Computed values

Calculations on hole transport in Ba2CaC6O6N6 [R-3] with r2SCAN + SOC (remark: The holes are so heavy that they may hop rather than move in bands, which the calculation assumes) yield a S at carrier concentration 1e+18 cm⁻³ and T = 600 K of 820 uV/K, a S at carrier concentration 1e+19 cm⁻³ and T = 600 K of 622 uV/K, a S at carrier concentration 1e+20 cm⁻³ and T = 600 K of 423 uV/K and a S at carrier concentration 1e+21 cm⁻³ and T = 600 K of 224 uV/K.

With HSE06 + SOC, we obtain for hole transport in Cs2KRh(CN)6 [P21/c] (remark: The holes are so heavy that they may hop rather than move in bands, which the calculation assumes) a S at carrier concentration 1e+18 cm⁻³ and T = 600 K of 786 uV/K, a S at carrier concentration 1e+19 cm⁻³ and T = 600 K of 588 uV/K, a S at carrier concentration 1e+20 cm⁻³ and T = 600 K of 389 uV/K and a S at carrier concentration 1e+21 cm⁻³ and T = 600 K of 187 uV/K.

With r2SCAN + SOC, we obtain for electrons in BaZrTeO6 [P-31c] a S at carrier concentration 1e+18 cm⁻³ and T = 600 K of -608 uV/K, a S at carrier concentration 1e+19 cm⁻³ and T = 600 K of -411 uV/K, a S at carrier concentration 1e+20 cm⁻³ and T = 600 K of -223 uV/K and a S at carrier concentration 1e+21 cm⁻³ and T = 600 K of -67 uV/K.

Calculations on hole transport in YCuS2 [Pnma] with r2SCAN + SOC yield a S at carrier concentration 1e+18 cm⁻³ and T = 600 K of 692 uV/K, a S at carrier concentration 1e+19 cm⁻³ and T = 600 K of 494 uV/K, a S at carrier concentration 1e+20 cm⁻³ and T = 600 K of 305 uV/K and a S at carrier concentration 1e+21 cm⁻³ and T = 600 K of 144 uV/K.

With r2SCAN + SOC, we obtain for hole transport in AgCu2PSe4 [I-42m] (remark: The undoped crystal's own electrons and holes change the coefficient by 10 μV/K or more up to 10¹⁸ per cm³ at 600 K and up to 10¹⁹ at 900 K, and the second set's often at heavier doping and lower temperature too. Those values, of which some even have their sign reversed, hang on the gap, and on giving electrons and holes the same relaxation time. r2SCAN usually makes a gap too narrow. HSE06 gives these bands a gap of 1.22 eV) a S at carrier concentration 1e+18 cm⁻³ and T = 600 K of 573 uV/K, a S at carrier concentration 1e+19 cm⁻³ and T = 600 K of 468 uV/K, a S at carrier concentration 1e+20 cm⁻³ and T = 600 K of 288 uV/K and a S at carrier concentration 1e+21 cm⁻³ and T = 600 K of 142 uV/K.

With r2SCAN + SOC, we obtain for hole transport in NASICON-type NaSn2(PO4)3 [R-3] (remark: The holes are so heavy that they may hop rather than move in bands, which the calculation assumes) a S at carrier concentration 1e+18 cm⁻³ and T = 600 K of 815 uV/K, a S at carrier concentration 1e+19 cm⁻³ and T = 600 K of 617 uV/K, a S at carrier concentration 1e+20 cm⁻³ and T = 600 K of 418 uV/K and a S at carrier concentration 1e+21 cm⁻³ and T = 600 K of 222 uV/K.

Calculations on mobile electrons in barium diazide [P21/m] with HSE06 + SOC yield a S at carrier concentration 1e+18 cm⁻³ and T = 600 K of -625 uV/K, a S at carrier concentration 1e+19 cm⁻³ and T = 600 K of -427 uV/K, a S at carrier concentration 1e+20 cm⁻³ and T = 600 K of -232 uV/K and a S at carrier concentration 1e+21 cm⁻³ and T = 600 K of -75 uV/K.

With r2SCAN + SOC, we obtain for mobile electrons in PtP2O6 [Pmna] a S at carrier concentration 1e+18 cm⁻³ and T = 600 K of -780 uV/K, a S at carrier concentration 1e+19 cm⁻³ and T = 600 K of -582 uV/K, a S at carrier concentration 1e+20 cm⁻³ and T = 600 K of -383 uV/K and a S at carrier concentration 1e+21 cm⁻³ and T = 600 K of -186 uV/K.

With r2SCAN + SOC, we obtain for hole transport in Sr6TeSe5 [C2/m] a S at carrier concentration 1e+18 cm⁻³ and T = 600 K of 597 uV/K, a S at carrier concentration 1e+19 cm⁻³ and T = 600 K of 400 uV/K, a S at carrier concentration 1e+20 cm⁻³ and T = 600 K of 211 uV/K and a S at carrier concentration 1e+21 cm⁻³ and T = 600 K of 70 uV/K.

With r2SCAN + SOC, we obtain for hole transport in Bi7O5F11 [C2] (remark: The holes are so heavy that they may hop rather than move in bands, which the calculation assumes) a S at carrier concentration 1e+18 cm⁻³ and T = 600 K of 786 uV/K, a S at carrier concentration 1e+19 cm⁻³ and T = 600 K of 588 uV/K, a S at carrier concentration 1e+20 cm⁻³ and T = 600 K of 388 uV/K and a S at carrier concentration 1e+21 cm⁻³ and T = 600 K of 184 uV/K.

Calculations on hole transport in anorpiment (arsenious sulfide) with r2SCAN + SOC yield a S at carrier concentration 1e+18 cm⁻³ and T = 600 K of 631 uV/K, a S at carrier concentration 1e+19 cm⁻³ and T = 600 K of 433 uV/K, a S at carrier concentration 1e+20 cm⁻³ and T = 600 K of 239 uV/K and a S at carrier concentration 1e+21 cm⁻³ and T = 600 K of 78 uV/K.

Calculations on mobile electrons in NaLi3(NH2)4 [I-4] with HSE06 + SOC yield a S at carrier concentration 1e+18 cm⁻³ and T = 600 K of -509 uV/K, a S at carrier concentration 1e+19 cm⁻³ and T = 600 K of -313 uV/K and a S at carrier concentration 1e+20 cm⁻³ and T = 600 K of -136 uV/K.